With r2SCAN, we obtain for an O atom (bonded to 2 In and 1 Zn; 2.89 Å from the defect) at an O vacancy holding one H (charge -1; as H on metal; the missing O was bonded to 2 In and 1 Ga; nearest metals Ga at 1.6 Å, In at 2.3 Å, Ga at 3.3 Å, In at 3.6 Å and In at 3.7 Å) in InGaZnO4 in a low-density amorphous state at 4.75 g/cm³ (remark: not checked against measurements; a learned potential made the glass; metals trap two of the electrons, and in HSE06 such forms are almost never as stable as charge +1; without the cell's charged background, about 0.2 eV higher per unit of positive charge; with the core hole its sign may differ) an initial-state O 1s core-level shift (CLS) from the mean O binding energy in the defect-free film of -0.02 eV and an initial-state O 1s core-level binding energy shift relative to the same atom in the defect-free structure of 0.21 eV.